Computed values

compound & symmetry & system & functional & remark & result \\
\hline
monoclinic BaPtPd$_2$ & C2/m & neutral Pd vacancy defect (Vac$_{\mathrm{Pd}}$), 36-atom cell, chemical potentials of the pure elements & DFT (r2SCAN) & - & defect formation energy 1.44 eV \\
cubic LaYInGa & F-43m & (110)-oriented surface, film thickness 5.3 Å & DFT (r2SCAN) & - & vacuum work function 3.10 eV \\
tetragonal Zr$_8$Au & I4/mmm & (100)-oriented surface, film thickness 14.3 Å & DFT (r2SCAN) & - & average distance from each atom to its closest neighbor 3.020 Å; distance between the top and bottom atomic planes of the slab 12.60 Å; shortest interatomic contact 2.723 Å \\
YNi4ZnSn2 & R-3m & (11-20) surface, 8.4 Å film & r²SCAN+rVV10 & - & surface energy γ 1.60 J m-2 \\
Pt2PdNi5 & R3m & - & MS1 & - & density of states N(E) averaged over approximately E$_F$ ± 0.4 eV 0.648 states/eV per atom; DOS spin polarization near E$_F$ -42.80 %; largest local spin magnetic moment μ$_{spin}$ 1.049 μ_B \\
Sr2YScAu4Zn4 & C2/m & - & SOGGA11 & - & V/N 23.8 A^3/atom \\
monoclinic Cd$_6$S$_5$Se & P2/m & Te at the Se position (Te$_{\mathrm{Se}}$), on 1 of 4 sublattice sites & DFT-PBEsol & - & density of states N(E) averaged over approximately E$_F$ ± 0.4 eV 0.179 states/eV per atom \\
Cu2HgSnSeS3 & Cm & - & hybrid DFT (HSE06) & doubtful: it includes the strain energy of another functional's geometry & ΔH$_{mix}$ relative to Cu$_2$HgSnSe$_4$ (I-42m) and Cu$_2$HgSnS$_4$ (I-42m) 3.294 meV per atom \\
tetragonal WPt$_3$Cu$_2$ & P4/mmm & - & DFT-PBEsol & without LO-TO splitting & top zone-centre optical mode 234 cm⁻¹ \\
V2WSi2 & - & (100) film, about 10 Å thick (on the ordered crystal's own axes) & hybrid DFT (HSE06) & - & theoretical E$_g$ 0.00 eV \\
triclinic Mg$_2$Cd$_2$Zn$_4$AsTe$_7$ & P1 & near pair & hybrid DFT (HSE06) & doubtful: it includes the strain energy of another functional's geometry & E$_{int}$ of the pair (< 0 for attraction) -0.088 eV \\
orthorhombic SnPtS$_2$Te$_2$ & Imm2 & (010)-oriented surface, film thickness 7.8 Å & hybrid DFT (HSE06) & - & theoretical smallest valence-to-conduction band gap at the same k-point 0.880 eV \\
rhombohedral Fe$_6$Ga & R-3m & - & DFT-PBEsol & - & net magnetic moment μ 1.80 μB per atom \\
orthorhombic LiUFe$_4$P$_4$ & Cmmm & S at the P position (S$_{\mathrm{P}}$) (site 1 of 2), dopant: S, 25% & r²SCAN+rVV10 & - & density of states N(E) averaged over approximately E$_F$ ± 0.4 eV 0.677 states/eV per atom \\
tetragonal IrNi$_2$ & I4/mmm & (001)-oriented surface, film thickness 15.4 Å & rVV10 & - & density of states N(E) averaged over approximately E$_F$ ± 0.2 eV 1.748 states/eV per atom \\
monoclinic Zr$_3$NiSi$_3$ & C2/m & - & DFT-PBEsol & - & density of states N(E) averaged over approximately E$_F$ ± 0.4 eV 0.491 states/eV per atom; Voigt–Reuss–Hill shear modulus 95.48 GPa; Young's modulus (Voigt–Reuss–Hill average) 239.4 GPa; polycrystalline Poisson's ratio ν (Hill average) 0.254 \\
trigonal TaMo$_3$S$_7$Te & P3m1 & - & rev-vdW-DF2 & - & density of states N(E) averaged over approximately E$_F$ ± 0.4 eV 0.249 states/eV per atom \\
orthorhombic ordered Hf$_{0.5}$Ti$_{0.5}$Se$_2$ & Imma & (110)-oriented surface, film thickness 12.9 Å & DFT (r2SCAN) & - & surface energy γ 0.44 J m-2 \\
Pt4Cu & I4/m & (100) surface, 9.1 Å film & hybrid DFT (HSE06) & - & density of states N(E) averaged over approximately E$_F$ ± 0.2 eV 0.850 states/eV per atom \\
tetragonal CoPt$_2$Rh$_{12}$ & I4/m & - & DFT (r2SCAN) & - & density of states N(E) averaged over approximately E$_F$ ± 0.4 eV 1.305 states/eV per atom; DOS spin polarization near E$_F$ 1.66 %; largest local spin magnetic moment μ$_{spin}$ 2.244 μ_B; ΔH$_{mix}$ relative to PtRh$_4$ (I4/m) and CoRh$_4$ (I4/m) -3.603 meV per atom \\
orthorhombic BaPbMgF$_6$ & Cmcm & - & DFT-PBEsol & - & harmonic average of the effective mass of holes over crystal directions 1.974 m₀ \\
D022 TaNi$_3$ & I4/mmm & - & hybrid DFT (HSE06) & doubtful: it includes the strain energy of another functional's geometry & heat of formation -0.31 eV per atom \\
MgMoF6 & C2/m & sheet, 1 layer & r²SCAN+D3(BJ) & - & heat of formation -3.01 eV per atom \\
cubic CoNiAs & F-43m & (110)-oriented surface, film thickness 3.8 Å & HSE03 & - & density of states N(E) averaged over approximately E$_F$ ± 0.2 eV 0.511 states/eV per atom \\